Calculated properties

Calculations on tetragonal ordered Zn₀.₅Cd₀.₅Se (space group P4̄m2) with DFT (r2SCAN) yield a formation energy referenced to the F4̄3m phases of ZnSe and CdSe of 15.58 meV atom⁻¹.